Computed values

We ran r²SCAN on monoclinic TiTa₃N₆ [Cm] and found that its density is 9.49 g/cm³, its cohesive energy is 7.08 eV/atom and its states at Fermi level is 0.098 per eV per atom. We ran r²SCAN+rVV10 on trigonal In₂SnO₂ [P-3] and found that its density is 7.22 g/cm³, its energy above competing phases is 72 meV/atom, its cohesive energy is 4.09 eV/atom and its states at Fermi level is 0.16 per eV per atom.